{"compound": "Ta1.5Nb1.5B2", "space_group": "P4/mbm, tetragonal", "system": "statistically disordered mixed crystal", "method": "r²SCAN", "enthalpy of mixing [meV atom⁻¹]": -0.1, "Ω (regular solution model) [eV per shared site]": -0.001, "theoretical density [g/cm3]": 11.37, "V/V_Vegard − 1 [%]": 0.0}
{"compound": "Mg3ZnSe4", "space_group": "P-43m, cubic", "system": "Se-on-Zn antisite", "method": "r2SCAN+rVV10 with HSE06 band edges", "transition level ε(−2/−1) measured from the VBM [eV]": 2.30, "transition level ε(−2/−1) measured down from the CBM [eV]": 0.95}
{"compound": "Er", "space_group": "P63/mmc", "system": "(0001) surface, ending in Er over Er", "method": "r²SCAN", "E_surf [J/m2]": 1.09}
{"compound": "manganese carbodiimide(11-20) slab", "space_group": "R-3m, rhombohedral", "system": "terminated by MnCN2 over MnCN2", "method": "r²SCAN", "E_surf [J/m2]": 0.57}